Computed values

Crystal, Symmetry, Case, Theory, Remark, Result
tetragonal Ga2AsSe, P4/mmm, -, r²SCAN+rVV10, -, formation energy -0.3 eV per atom
tetragonal Hg4CdSe5, I-4m2, -, DFT (LDA), -, magnetic moment 0.0 μB per atom
(3 0 1) tetragonal MgPd4Au4 surface, I4/mmm, -, RPBE, "on (301), next to Au, Mg and Pd", barrier to splitting gaseous O2 in RPBE 0.21 eV; barrier to splitting adsorbed O2 in RPBE 0.39 eV; transition-state energy for splitting O2 in RPBE 0.21 eV; energy of O2's fragments side by side in RPBE -1.40 eV
(20-21) trigonal YAlTeO6 surface, P312, -, DFT (r2SCAN), may be polar, surface energy 1.6 J/m²
monoclinic Bi2O2(SO4), C2/c, -, HSE06 with spin-orbit coupling, -, excess of the least direct gap over the band gap by HSE06 with spin-orbit coupling 0.54 eV; narrowing of HSE06's band gap by spin-orbit coupling 0.66 eV
(2 2 1) monoclinic Co5Ir3 surface, C2/c, -, DFT (r2SCAN), -, work function 5.0 eV
orthorhombic BaLaCuSe3, Pnma, -, a search for surface states (r²SCAN), may differ on a face or cut of like energy, calculated semilocal surface band gap 0.83 eV
(1 1 0) monoclinic rubidium lanthanum tungstate surface, C2/m, -, r²SCAN+rVV10, -, semilocal electron affinity 2.13 eV; semilocal ionisation energy 6.25 eV
(10-10) hexagonal RaIn2P2 surface, P6_3/mmc, -, DFT (r2SCAN), -, ionization energy 3.0 eV
Ti2GaC MAX phase, -, -, DFT-PBEsol, -, magnetic moment 0.0 μB per atom
monoclinic Ga2Ge2O7, P2_1/c, -, G0W0@r²SCAN, -, calculated band gap by G0W0 5.50 eV
rhombohedral sodium indate, R-3m, -, a fit to the RPA's screening (on r²SCAN's bands), -, inverse range of the screening 1.38 Å⁻¹
rhombohedral CaPt, R-3m, -, r²SCAN+rVV10, -, volume 29 Å³ per atom
rhombohedral NiSn(BO3)2, R-3, -, "r²SCAN+U (on a learned potential's structures, which DFT didn't relax again where its forces were small, with any size correction from that potential's own relaxations)", here with no correction for the supercell's size, migration barrier for O by vacancies along the easiest path 1.22 eV
Be2GeSiP4, I-4, -, r²SCANh, -, volume 17 Å³ per atom
P4O6, P21/m, (13-4) surface, r²SCAN+rVV10, -, surface energy 0.1 J/m²